Calculations on 4.5×10²⁰ cm⁻³ Ge-doped SiC (polytype 3C, F-43m, Si-site dopant fraction 0.926%) (periodic doping, neutral charge state, lattice vectors held at pristine r2SCAN values, -43m symmetry at the dopant) with r²SCAN (remark: not checked against measurements) yield an avg. NN bond length at the Ge atom of 1.959 angstrom, a Ge off-center displacement of 0.00 angstrom and a mean NN distance d<sub>NN</sub> of the replaced atom (undoped host) of 1.887 angstrom. Calculations on InAs (space group F-43m) doped with Ge to 1.1×10²¹ cm⁻³ (6.25% substitution of As) (neutral dopants periodically arranged on sites of -43m symmetry, undoped lattice constants from r2SCAN+rVV10) with r²SCAN (remark: not checked against measurements) yield an avg. NN bond length at the Ge atom of 2.591 angstrom, a Ge off-center displacement of 0.00 angstrom and a mean NN distance d<sub>NN</sub> of the replaced atom (undoped host) of 2.634 angstrom. Calculations on GaAs (F-43m) with Ge on 6.25% of the Ga sites (1.4×10²¹ cm⁻³) (periodic array of neutral dopants, at the undoped r2SCAN lattice, site symmetry -43m) with r²SCAN (remark: not checked against measurements) yield an avg. NN bond length at the Ge atom of 2.498 angstrom, a Ge off-center displacement of 0.00 angstrom and a mean NN distance d<sub>NN</sub> of the replaced atom (undoped host) of 2.454 angstrom. Calculations on the P42/mnm phase of SnO<sub>2</sub> in which germanium substitutes for 2.08% of the tin atoms (5.7×10²⁰ dopants per cm³) (periodic array of neutral dopants, at the undoped r2SCAN lattice, site symmetry mmm) with r²SCAN (remark: not checked against measurements) yield an avg. NN bond length at the Ge atom of 1.940 angstrom, a d<sub>min</sub>(Ge–NN) of 1.934 angstrom, a longest bond distance from Ge to its first coordination shell of 1.952 angstrom, a Ge off-center displacement of 0.00 angstrom and a mean NN distance d<sub>NN</sub> of the replaced atom (undoped host) of 2.064 angstrom. With r²SCAN, we obtain for 4.5×10²⁰ cm⁻³ Ge-doped SiC (polytype 3C, F-43m, C-site dopant fraction 0.926%) (periodic doping, neutral charge state, lattice vectors held at pristine r2SCAN values, -43m symmetry at the dopant) (remark: not checked against measurements) an avg. NN bond length at the Ge atom of 2.166 angstrom, a Ge off-center displacement of 0.00 angstrom and a mean NN distance d<sub>NN</sub> of the replaced atom (undoped host) of 1.887 angstrom. With r²SCAN, we obtain for InGaZnO<sub>4</sub>:Ge (R3m, 11.1% substitution on the Zn site, [Ge] = 1.4×10²¹ cm⁻³) (crystal with Ga and Zn in separate layers, periodic array of neutral dopants, at the undoped r2SCAN lattice, site symmetry m) (remark: not checked against measurements; the cell's shape limits the site symmetry) an avg. NN bond length at the Ge atom of 1.811 angstrom, a d<sub>min</sub>(Ge–NN) of 1.809 angstrom, a longest bond distance from Ge to its first coordination shell of 1.817 angstrom, a Ge off-center displacement of 0.01 angstrom and a mean NN distance d<sub>NN</sub> of the replaced atom (undoped host) of 1.987 angstrom.